[HSE06 hybrid DFT] tetragonal Ba₂IrAgC (barium iridium silver carbide) in P4/mmm, #123 (remark: doubtful: it includes the strain energy of another functional's geometry): enthalpy of formation = -0.19 eV atom⁻¹
[DFT-LDA] rhombohedral InAlSb₂ (indium aluminum antimonide) in R3m, #160, -1.5% (0001) biaxial strain: energy relative to the unstrained structure = 4.821 meV per atom, mean in-plane stress σ_∥ (positive = tensile) = -1.690 GPa
[DFT (PBEsol)] monoclinic CdHgS₂ (cadmium mercury sulfide) in C2, #5: computed band gap E_g = 0.75 eV
[mBEEF] CdY2Ag in P4/mmm, +2.4% biaxial strain in the (001) plane (remark: doubtful): energy relative to the unstrained structure = 8.124 meV per atom